Computed values

[r²SCAN+rVV10] PbTe2Tl2 (R-3m): volumetric mass density = 8.04 g cm⁻³, cohesive energy of the solid = 2.90 eV per atom, total density of states (TDOS) at EF = 0.039 per eV per atom
[HSEsol] Cs2I3Rb (Immm): calculated band gap Eg = 4.83 eV
[PBEsol+DMFT at 600 K, paramagnetic] MnCl4 (P2/c): highest DMFT-calculated instantaneous local moment along the quantization axis = 3.35 Bohr magnetons, largest PM-state long-lived site magnetic moment along one axis calculated with DMFT = 3.1 Bohr magnetons, calculated energy gap of the paramagnetic state from dynamical mean-field theory = 1.3 eV
[r²SCAN+U] F3Fe2Mo2O5 (Amm2): magnetic moment = 0.00 μ_B/atom